Relaxed structures from a DFT study of these cases:
- cleavage on the (11-20) plane of SiO2 (P3121); α-quartz structure
- the (11-20) surface of SiO2 (P3121); α-quartz structure, a corrugated cut whose sides interlock by 1.41 Å, with O outermost on both sides

They can include metastable forms, forms that only their symmetry keeps from distorting, and reference structures, such as a clean host or a free molecule. Many lattices were held, and may come from another functional. Learned potentials proposed many of the starting structures, and made any amorphous part.

A slab (42 O and 21 Si atoms), relaxed in r2SCAN with the first 16 atoms held:
63
Lattice="5.412 0 0 0 8.5123 0 0 0 31.1" pbc="T T F"
O 2.437 1.757 13.622
O 2.975 6.756 13.622
Si 0 4.256 14.09
O 0.633 3.107 15.028
O 4.779 5.406 15.028
Si 1.804 1.994 15.086
Si 3.608 6.519 15.086
O 1.171 0.607 15.613
O 4.241 7.905 15.613
O 2.975 2.5 16.079
O 2.437 6.013 16.079
Si 0 0 16.548
O 4.779 1.149 17.485
Si 3.608 2.263 17.543
Si 1.804 6.25 17.543
O 0.633 7.363 17.485
O 4.353 1.313 6.689
O 1.059 7.199 6.689
Si 3.714 2.149 7.764
Si 1.698 6.363 7.764
O 4.231 3.606 8.25
O 1.181 4.907 8.25
O 2.46 1.763 8.696
O 2.952 6.749 8.696
Si 0 4.256 9.145
O 0.635 3.102 10.077
O 4.777 5.411 10.077
Si 1.812 1.997 10.155
Si 3.6 6.515 10.155
O 1.165 0.611 10.674
O 4.247 7.901 10.674
O 2.969 2.499 11.164
O 2.443 6.014 11.164
Si 0 0 11.617
O 4.774 1.147 12.553
Si 3.606 2.263 12.628
Si 1.806 6.249 12.628
O 0.638 7.365 12.553
O 4.244 3.648 13.149
O 1.168 4.865 13.149
O 4.244 3.691 17.969
O 1.168 4.821 17.969
O 2.622 1.869 18.719
O 2.79 6.643 18.719
Si 0 4.256 18.925
O 0.589 3.023 19.809
O 4.823 5.49 19.809
Si 1.785 1.957 20.08
Si 3.627 6.556 20.08
O 1.208 0.464 20.174
O 4.204 8.049 20.174
Si 0 0 21.099
O 2.606 2.143 21.492
O 2.806 6.369 21.492
O 4.178 4.099 21.866
O 1.234 4.413 21.866
O 4.947 1.252 21.984
O 0.465 7.26 21.984
Si 3.992 2.522 22.252
Si 1.42 5.99 22.252
Si 0 4.256 22.989
O 4.788 2.933 23.748
O 0.624 5.58 23.748

A slab (42 O and 21 Si atoms), relaxed in r2SCAN with the first 18 atoms held:
63
Lattice="5.412 0 0 0 8.5123 0 0 0 30.8" pbc="T T F"
O 4.779 1.149 13.622
O 0.633 7.363 13.622
Si 3.608 2.263 13.68
Si 1.804 6.25 13.68
O 4.241 3.649 14.207
O 1.171 4.863 14.207
O 2.437 1.757 14.674
O 2.975 6.756 14.674
Si 0 4.256 15.142
Si 1.804 1.994 16.138
O 0.633 3.107 16.079
O 4.779 5.406 16.079
Si 3.608 6.519 16.138
O 1.171 0.607 16.664
O 4.241 7.905 16.664
O 2.975 2.5 17.131
O 2.437 6.013 17.131
Si 0 0 17.599
O 0.302 2.963 6.052
O 0.055 0.291 6.521
Si 0.911 1.696 6.614
O 2.395 1.72 7.309
O 3.295 6.974 7.666
Si 4.676 7.962 7.747
O 0.547 7.156 8.284
Si 3.405 2.021 8.61
Si 1.958 6.47 8.643
O 4.343 0.701 8.725
O 4.412 3.324 8.806
O 1.346 4.916 8.929
Si 0.027 4.255 9.736
O 2.364 1.95 9.807
O 2.488 7.035 10.05
O 4.539 5.419 10.458
O 0.592 3.331 10.969
Si 1.708 2.174 11.24
Si 3.532 6.496 11.153
O 1.068 0.773 11.737
O 4.331 7.78 11.72
O 2.893 2.58 12.263
O 2.568 5.888 12.3
Si 5.41 0.003 12.669
O 4.764 1.127 18.532
O 0.645 7.383 18.531
Si 3.654 2.285 18.587
Si 1.761 6.231 18.588
O 4.384 3.538 19.287
O 1.042 4.977 19.297
O 2.415 1.901 19.532
O 3.002 6.626 19.525
Si 0.003 4.257 20.312
Si 2.055 2.009 21.09
Si 3.358 6.507 21.084
O 0.982 3.268 21.232
O 4.426 5.244 21.224
O 1.28 0.63 21.391
O 4.135 7.884 21.392
O 3.476 1.877 22
O 1.935 6.637 21.992
Si 4.003 0.405 22.637
Si 1.409 8.108 22.635
O 0 0.002 23.423
O 2.705 8.51 23.558

A slab (42 O and 21 Si atoms), relaxed in r2SCAN with the first 18 atoms held:
63
Lattice="5.412 0 0 0 8.5123 0 0 0 30.8" pbc="T T F"
O 4.779 1.149 13.622
O 0.633 7.363 13.622
Si 3.608 2.263 13.68
Si 1.804 6.25 13.68
O 4.241 3.649 14.207
O 1.171 4.863 14.207
O 2.437 1.757 14.674
O 2.975 6.756 14.674
Si 0 4.256 15.142
Si 1.804 1.994 16.138
O 0.633 3.107 16.079
O 4.779 5.406 16.079
Si 3.608 6.519 16.138
O 1.171 0.607 16.664
O 4.241 7.905 16.664
O 2.975 2.5 17.131
O 2.437 6.013 17.131
Si 0 0 17.599
O 0.699 2.084 7.407
O 3.366 2.351 7.37
O 2.846 6.268 7.662
O 2.368 0.016 7.822
Si 2.098 1.595 8.056
Si 4.711 2.04 8.227
O 5.366 6.835 8.303
Si 3.753 7.61 8.367
Si 1.502 6.359 8.595
O 4.547 0.53 8.829
O 4.729 3.206 9.342
O 1.299 4.991 9.447
O 2.075 1.931 9.666
O 2.808 7.137 9.828
Si 0.113 4.237 10.27
O 4.533 5.344 10.898
Si 1.773 2.084 11.242
Si 3.527 6.552 11.204
O 0.769 3.346 11.454
O 1.14 0.681 11.755
O 4.293 7.84 11.77
O 3.062 2.419 12.164
O 2.38 6.032 12.193
Si 0.013 0.013 12.693
O 4.765 1.127 18.532
O 0.647 7.386 18.532
Si 3.653 2.283 18.587
Si 1.759 6.23 18.587
O 4.378 3.535 19.292
O 1.034 4.978 19.292
O 2.411 1.895 19.526
O 3.001 6.617 19.526
Si 0 4.256 20.313
Si 2.054 2.008 21.085
Si 3.359 6.505 21.085
O 0.985 3.27 21.229
O 4.427 5.242 21.229
O 1.277 0.632 21.392
O 4.136 7.881 21.392
O 3.476 1.874 21.992
O 1.936 6.639 21.993
Si 4.003 0.405 22.633
Si 1.41 8.108 22.633
O 0 0 23.418
O 2.706 0 23.555

A slab (42 O and 21 Si atoms), relaxed in r2SCAN with the first 16 atoms held:
63
Lattice="5.412 0 0 0 8.5123 0 0 0 31.1" pbc="T T F"
O 2.437 1.757 13.622
O 2.975 6.756 13.622
Si 0 4.256 14.09
O 0.633 3.107 15.028
O 4.779 5.406 15.028
Si 1.804 1.994 15.086
Si 3.608 6.519 15.086
O 1.171 0.607 15.613
O 4.241 7.905 15.613
O 2.975 2.5 16.079
O 2.437 6.013 16.079
Si 0 0 16.548
O 4.779 1.149 17.485
Si 3.608 2.263 17.543
Si 1.804 6.25 17.543
O 0.633 7.363 17.485
O 2.709 4.257 7.003
Si 3.175 3.188 8.2
Si 2.241 5.325 8.199
O 4.762 3.163 8.352
O 0.654 5.35 8.351
O 2.344 1.872 8.648
O 3.071 6.642 8.648
Si 0.002 4.257 9.428
O 2.709 4.257 9.361
Si 1.797 1.999 10.221
Si 3.618 6.516 10.221
O 0.702 3.185 10.421
O 4.715 5.331 10.42
O 1.146 0.597 10.666
O 4.267 7.918 10.667
O 3.074 2.324 11.151
O 2.341 6.19 11.15
Si 0.001 0.002 11.647
O 4.824 1.132 12.631
Si 1.771 6.285 12.65
O 0.589 7.383 12.631
Si 3.64 2.229 12.652
O 4.241 3.638 13.158
O 1.171 4.878 13.16
O 4.195 3.676 18.031
O 1.142 4.868 18.045
O 2.458 1.68 18.526
O 2.848 6.773 18.675
Si 5.377 4.258 18.97
O 0.607 3.016 19.781
O 4.69 5.388 19.9
Si 1.927 2.106 19.983
Si 3.764 6.704 20.004
O 4.67 8.046 20.091
O 3.243 2.742 20.743
O 1.367 0.892 20.9
Si 0.035 0.106 21.392
O 1.363 4.771 21.39
O 2.984 6.726 21.446
Si 1.659 6.179 22.189
O 4.43 1.004 22.3
Si 3.814 2.515 22.266
O 0.562 7.355 22.267
O 5.088 3.393 22.848
Si 1.222 3.941 22.814
O 2.421 2.847 23.107
O 1.591 5.347 23.636
